Calculated properties

LiCaPb (space group No. 187)
functional: PBEsol+SOC
energy below which phonons contribute half of the electrical resistivity at 77 K: 7.4 meV

Ir₂ZnAl (space group No. 123)
functional: r2SCAN
energy below which phonons contribute half of the electrical resistivity at 77 K: 13 meV